Simulation summary

According to DFT-r2SCAN, an O atom (bonded to 2 In and 1 Ga; 3.24 Å from the defect) at an O vacancy (charge 0; the missing O was bonded to 1 In, 1 Ga and 1 Zn; nearest metals In at 1.7 Å, Ga at 1.7 Å, Zn at 2.4 Å, Ga at 3.0 Å and Zn at 3.7 Å) in a-InGaZnO4 at a low density of 4.75 g/cm³ (remark: not checked against measurements; a learned potential made the glass; with the core hole its sign may differ) has a ΔE_B(O 1s, initial state) with respect to the pristine-film O average of -0.23 eV and an O 1s binding energy shift in the initial-state approximation, relative to the same atom without the defect of -0.07 eV.